Simulation summary

r2SCAN+rVV10 gives the etch step (*Ge)(*GeF)GeF2 + Cl(g) → (*Ge)GeClF2 + *GeF• (Cl• breaking the Ge-Ge chain bond; once the site has reacted with 1 F2) on F-terminated Ge(110) with one F per top-layer Ge atom (1.36 nm² cell) (remark: this method missed its lab check on barriers; no saddle was found; semilocal DFT tends to lower or remove radicals' barriers) a transition-state energy relative to the initial state of the path of 0.00 eV.

r2SCAN+rVV10 gives the etch step (*N)3Si(NH2) + HF(g) + NH3(g) → (*N)3SiF + NH3(g) + NH3(g) (HF replacing NH2, with NH3 as the proton's relay) on (10-10)-oriented β-Si3N4 covered by NH2 and NH species at respective areal densities of 4.5 and 4.5 per nm² (1.32 nm² cell) (remark: this method missed its lab check on barriers) an intrinsic activation barrier (referenced to the adsorbed reactants) of 0.80 eV.

HSE06-D3(BJ)//r2SCAN+rVV10 gives the etch step (*Ge)2SiCl2 → the surface without it + SiCl2(g) (SiCl2 leaving; once the site has reacted with 1 HCl) on Si0.5Ge0.5(100)-(2×1), with one Cl on each dimer atom (at the Si that starts bonded to Cl at 2.05, Cl at 2.07, Ge at 2.40 and Ge at 2.41 Å, whose 2.41 Å bond breaks, whose 2.40 Å bond breaks, 1.22 nm² cell) (remark: r2SCAN+rVV10 missed its lab check on barriers; includes the strain of a crowded layer; one random arrangement of the alloy; the saddle may be that of another motion) a ΔE‡ of 1.95 eV, a ΔE‡_rev (adsorbed products → TS) of 0.05 eV and an overall Ea (max. rise from any state to a later one, incl. desorption) of 2.82 eV.

RPBE//r2SCAN+rVV10 predicts that the reaction La-O-H* + ZnEt2 → La-O-ZnEt* + C2H6 (next cycle's ligand exchange; following O-H* + LaCp3 → O-La(C5H5)2* + CpH and then O-La(C5H5)2* + H2O → O-La(C5H5)(OH)* + CpH and then O-La(C5H5)(OH)* + H2O → O-La(OH)2* + CpH; the grafted La is bonded to two O and two OH of the surface) on α-cristobalite SiO2(101) with 4.9 single silanols per nm² (1.63 nm² cell) (remark: r2SCAN+rVV10 missed its lab check on barriers; a higher saddle may lie on the way; other bonds change too; the starting surface has a lower form) has a transition-state energy above the adsorbed reactants of 0.08 eV.

rev-vdW-DF2//r2SCAN+rVV10 predicts that the etch step *ReBr3 + *Br → ReBr4(g) (the Re is an adatom, and takes Br from the terrace) on Re(0001) with a terrace Br coverage of 3.8 nm⁻² (1.05 nm² cell) (remark: not checked against measurements; a structure isn't fully relaxed; other bonds change too) has an activation energy barrier of 0.22 eV.

PBE0-D3(BJ) on r2SCAN+rVV10 geometries predicts that the reaction As-Se + NH3 → As-NH2 + H-Se of one molecule with one As-Se bond in As2Se3 in non-crystalline form (at the bond with the lowest transition state found) (remark: barely checked against measurements; a learned potential made the glass; probably about 0.2 eV too low, to judge by coupled cluster on molecules) has a reaction barrier measured from the molecule's most stable state beside the bond of 0.97 eV.

ωB97M-V//r2SCAN+rVV10 with a CCSD(T) cluster correction predicts that the etch step (*Si)2(*SiH)SiH + H2O(g) + H2O(g) → (*Si)2SiH(OH) + *SiH2 + H2O(g) (H2O breaking the Si-Si dimer bond, with a second H2O as the proton's relay) on (2×1)-reconstructed Si(100) carrying one H on every dimer atom (1.18 nm² cell) (remark: r2SCAN+rVV10 missed its lab check on barriers) has a ΔE‡ relative to the adsorbed state of 1.52 eV and an overall activation barrier including product desorption (maximum energy increase from any state to a subsequent one) of 1.52 eV.

rev-vdW-DF2//r2SCAN+rVV10 gives the reaction H2 → H* + H* (dissociative adsorption) on GaAs(110) surface without adsorbates (1.35 nm² cell) (remark: r2SCAN+rVV10 missed its lab check on barriers) a transition-state energy relative to the adsorbed state of 1.33 eV, a transition-state energy relative to the separated reactants of 1.28 eV, a reverse activation energy of 0.79 eV and an energetic span δE, max(Ej − Ei) with state j after state i of 1.33 eV.

r2SCAN+rVV10 predicts that the ligand transfer F* + SiCl2(CH3)2 → Cl* + SiFCl(CH3)2, which hands Cl to a top Hf atom (originally bonded to 6 F) on amorphous HfOF2 (a-HfOF2) (1.39 nm² cell) (remark: this method missed its lab check on barriers; one site of one small amorphous model; the barrier may be largely the molecule's release from another site) has a ΔE‡ relative to the adsorbed state of 0.98 eV, a transition-state energy relative to the separated reactants of 0.12 eV and a barrier for the reverse step, starting from the adsorbed products of 0.87 eV.

r2SCAN+rVV10 gives the reaction O-H* + Si(NCO)4 → O-Si(NCO)3* + HNCO (first ligand exchange) on hydroxylated α-Al2O3(0001), with 15.3 bridging OH per nm² (1.37 nm² cell) (remark: this method missed its lab check on barriers) a transition-state energy above the adsorbed reactants of 0.82 eV, a transition-state energy relative to the separated reactants of -0.17 eV, a ΔE‡_rev (adsorbed products → TS) of 1.19 eV and an overall Ea (max. rise from any state to a later state, incl. desorption) of 0.82 eV.

RPBE//r2SCAN+rVV10 gives the reaction CH3(g) + H* → CH4(g) (abstraction by a radical) at a surface N adatom on N-adatom 2×2 surface of AlN(0001), covered with H (1.00 nm² cell) (remark: r2SCAN+rVV10 missed its lab check on barriers; a higher saddle may lie on the way; an electron probably moves on adsorption; the barrier may be largely the molecule's release from another site; the surface has already gained unpaired spins) a transition-state energy relative to the adsorbed state of 0.73 eV.